At the DFT-r2SCAN level, RbMgAgTe2 [I-4m2, tetragonal] (+1% uniaxial strain along [001]) shows a lowest zone-center optical phonon frequency (negative if imaginary) of 44.52 1/cm, a mean electronic dielectric constant ε∞ of 5.366 and an orientationally averaged refractive index in the long-wavelength limit of 2.316.